## alpha-aluminum(III) oxide, calcium atom occupying an aluminum lattice site adjacent to a chlorine atom occupying an oxygen lattice site (CaAl–ClO), charge +2, spin 1, about C1 symmetry, nucleus: O with 4 Al at 1.87 to 2.24 Å and 1 O at 2.11 Å, with the most spin
PBEsol on HSE06 geometries results
isotropic ¹⁷O hyperfine coupling a: -18.3 MHz
axial ¹⁷O hyperfine coupling b (A∥ = a + 2b): -36.4 MHz
quadrupole coupling eQVzz/h of ¹⁷O: -6.95 MHz
net spin on the atom (in its Voronoi cell): 0.453 electrons

## beta-Ga2O3 [C2/m], Se on O's site, charge +3, spin 1/2, on the O site with 3 Ga at a mean 1.91 Å, about C1 symmetry, nucleus: O with 3 Ga at 1.81 to 1.94 Å, 2.98 Å from the atom with the most spin
r²SCAN on HSE06 geometries results
remark: this charge is never the stable one; in a test radical the isotropic part was over 25% off the all-electron value
isotropic ¹⁷O hyperfine coupling a: -10.9 MHz
axial ¹⁷O hyperfine coupling b (A∥ = a + 2b): -6.93 MHz

## polar orthorhombic hafnium(IV) oxide [Pca21, No. 29], fluorine atom occupying an oxygen lattice site adjacent to an yttrium atom occupying a hafnium lattice site (FO–YHf), charge -1, spin 1/2, on the O site with 3 Hf at a mean 2.10 Å, about C1 symmetry, nucleus: O with 3 Hf at 2.05 to 2.17 Å and 1 Y at 2.91 Å, 2.17 Å from the atom with the most spin
DFT-HSE06 results
remark: this charge is never the stable one; the electron may be partly the host's own
isotropic ¹⁷O hyperfine coupling a: -12.8 MHz
axial ¹⁷O hyperfine coupling b (A∥ = a + 2b): -5.61 MHz
quadrupole coupling eQVzz/h of ¹⁷O: 1.82 MHz
field-gradient asymmetry η: 0.42
net spin on the atom (in its Voronoi cell): 0.071 electrons
net s spin on the atom (in its PAW sphere): 0.001 electrons

## monoclinic zirconium(IV) oxide [P21/c, No. 14], gallium atom occupying a zirconium lattice site adjacent to a nitrogen atom occupying an oxygen lattice site (GaZr–NO), charge -1, spin 1/2, on the O site with 3 Zr at a mean 2.09 Å, about C1 symmetry, nucleus: O with 3 Zr at 2.05 to 2.17 Å, 2.8 Å from the atom with the most spin
DD-PBE0 on HSE06 geometries results
remark: this charge is never the stable one
isotropic ¹⁷O hyperfine coupling a: -11.3 MHz
axial ¹⁷O hyperfine coupling b (A∥ = a + 2b): -5.62 MHz
quadrupole coupling eQVzz/h of ¹⁷O: 0.75 MHz
net spin on the atom (in its Voronoi cell): 0.034 electrons

## hafnium zirconate [Pc, No. 7], carbon atom occupying an oxygen lattice site adjacent to a tungsten atom occupying a hafnium lattice site (CO–WHf), polar orthorhombic phase, Hf and Zr in alternate (001) planes, charge +1, spin 1/2, on the O site with 2 Hf and 1 Zr at a mean 2.11 Å, about C1 symmetry, nucleus: O with 1 Hf at 2.14 Å, 2 Zr at 2.17 to 2.30 Å, 1 W at 2.18 Å and 1 O at 2.44 Å, 2.59 Å from the atom with the most spin
DFT-HSE06 results
remark: this charge is never the stable one
isotropic ¹⁷O hyperfine coupling a: -31.8 MHz
axial ¹⁷O hyperfine coupling b (A∥ = a + 2b): -11.1 MHz
quadrupole coupling eQVzz/h of ¹⁷O: -3.52 MHz
field-gradient asymmetry η: 0.27
net spin on the atom (in its Voronoi cell): 0.071 electrons
net s spin on the atom (in its PAW sphere): 0.004 electrons

## MgO [Fm-3m], Na on Mg's site next to Ti on Mg's site, charge -1, spin 1, about C2v symmetry, nucleus: O with 5 Mg at 2.07 to 2.13 Å and 1 Ti at 2.17 Å, 2.17 Å from the atom with the most spin, mean of 2 alike
DFT-HSE06 results
isotropic ¹⁷O hyperfine coupling a: 1.25 MHz
axial ¹⁷O hyperfine coupling b (A∥ = a + 2b): -1.75 MHz
net spin on the atom (in its Voronoi cell): 0.031 electrons
net p spin on the atom (in its PAW sphere): 0.004 electrons

## hexagonal lanthanum sesquioxide [P-3m1, No. 164], iron atom occupying a lanthanum lattice site (FeLa), charge +2, spin 7/2, about Cs symmetry, nucleus: O with 5 La at 2.64 to 2.78 Å and 3 O at 2.66 to 3.02 Å, 3.28 Å from the atom with the most spin, mean of 2 alike
r²SCAN on HSE06 geometries results
remark: in a test radical the isotropic part was over 25% off the all-electron value
isotropic ¹⁷O hyperfine coupling a: -12.7 MHz
axial ¹⁷O hyperfine coupling b (A∥ = a + 2b): -16.0 MHz